[r2SCAN+D4] gamma-Mg₂SiO₄: softest optical mode frequency at q = 0 (negative if unstable) = 209.4 1/cm
[rSCAN] Ir₂Y [#227], fixed YAl₂ cell: N(E) within ~0.2 eV of EF = 0.655 states/eV per atom
[DFT-PBEsol] ScInN2 [P4/mmm], +1% uniaxial strain along [110]: softest optical mode frequency at q = 0 (negative if unstable) = 142.7 1/cm
[DFT (LDA)] CSi₃ [#160]: softest optical mode frequency at q = 0 (negative if unstable) = 147.3 1/cm